Simulation summary

DFT-LDA gives Tl2Ga2SeTe3 (Fmm2) (remark: doubtful: it includes the strain energy of another functional's geometry) a formation energy of -0.37 eV/atom.
DFT (r2SCAN) predicts that GaNbHfC (Pm, no. 6) (same cell size and shape as TaNbGaC) has a mean distance to the nearest neighbour of 2.326 Å and a mean distance from the Hf site to its 3 nearest neighbours of 2.221 Å.
DFT (PBEsol) gives ZnCaAs (C2/m, no. 12) (remark: without LO-TO splitting) a highest zone-center phonon frequency of 228 cm-1.
rev-vdW-DF2 predicts that LaIr2Sn2 (I4/mmm) has a formation energy of -0.28 eV/atom.
hybrid DFT (HSE06) gives Ni₂Np (R3̄m, no. 166) a computed band gap of 0.00 eV.
DFT (PBEsol) gives Zn₃Be₂S₃Te₂ (R3m, no. 160) (applied [0001]–[11̄00] shear of +3.6%) a computed band gap of 0.59 eV.
v2-sregTM predicts that B₅N₃As₂ (Cm, no. 8) (biaxial ε∥ = -2%, (001) plane) has a density of states within about 0.2 eV of the Fermi level of 0.042 states/eV per atom.
SCAN+rVV10 predicts that AgCuBi (I4/mmm) (-1.2% uniaxial strain along [100]) has a density of states within about 0.2 eV of the Fermi level of 0.405 states/eV per atom, an energy relative to the unstrained cell of 0.695 meV/atom and a uniaxial stress, positive in tension of -0.917 GPa.
SevenNet-l3i5 (machine-learned potential) gives PtSr₂ (R3̄m, no. 166) (remark: without LO-TO splitting) a highest zone-center phonon frequency of 102 cm-1.
MS2 predicts that Zr₈SiC₃ (R3̄m, no. 166) (pressurized to 12 GPa) has a computed band gap of 0.00 eV.
r2SCAN+D3(BJ) predicts that NbMoS₄ (Pmma, no. 51) has a computed band gap of 0.00 eV.
r2SCAN+D3(BJ) predicts that C14H14F2N2OZn (P-1) has a mean electron effective mass of 2.95 m_e.
r2SCAN+rVV10 gives carbon diselenide (P4₂/mnm, no. 136) (relaxed from P41212) (remark: doubtful: it includes the strain energy of another functional's geometry) a formation energy of 0.70 eV/atom.
PBEsol+DMFT predicts that CoFe₄Hf (F4̄3m, no. 216) has a largest lasting moment of a d shell in the paramagnet of 1.324 μB, a largest instantaneous moment of a d shell of 2.151 μB and a mass enhancement of the quasiparticles of 3.247.
DFT (PBEsol) gives Ag₂Mn (C2/m, no. 12) (biaxial ε∥ = +1%, (010) plane) a volume of 15.9 Å³/atom.
hybrid DFT (HSE06) gives InNiLa₂Mg (P4/mmm, no. 123) (applied [110]–[001] shear of +1.5%) a computed band gap of 0.00 eV.
r2SCAN+D3(BJ) predicts that ordered TaTe₁.₇₅S₀.₂₅ (Pm, no. 6) (biaxial ε∥ = +1.5%, (001) plane) has a computed band gap of 0.00 eV.
DFT (PBEsol) gives Al₂MnV (P4/mmm, no. 123) (remark: without LO-TO splitting) a highest zone-center phonon frequency of 351 cm-1.
hybrid DFT (HSE06) gives AlAgMg₂Se₄ (I4̄2m, no. 121) (remark: without LO-TO splitting) a highest zone-center phonon frequency of 359 cm-1.
hybrid DFT (HSE06) gives Ga₂Mn₅Ge (I4̄m2, no. 119) (biaxial ε∥ = -1%, (001) plane) (remark: not the ground state) a net magnetic moment of 0.00 μB/atom.
PET-OMat-S (machine-learned potential) predicts that WNb5Al2 (P-4m2) has a formation energy of -0.16 eV/atom.
HSE03 gives Sc4Ag2CuAl (R-3m) a bulk modulus of 84 GPa.
PBEsol+DMFT predicts that Ti₂Co₃Si (P3̄m1, no. 164) has a largest lasting moment of a d shell in the paramagnet of 0.536 μB, a largest instantaneous moment of a d shell of 1.596 μB and a mass enhancement of the quasiparticles of 1.687.
DFT (r2SCAN) gives barium iron tantalate (P4/mmm, no. 123) (remark: not the ground state) a lattice constant a of 4.025 Å, a lattice constant c of 8.322 Å, a density of 7.484 g/cm³, a mean distance to the nearest neighbour of 2.148 Å, a shortest distance from Fe to its first shell of neighbours of 2.012 Å and a longest distance from Fe to its first shell of neighbours of 2.196 Å.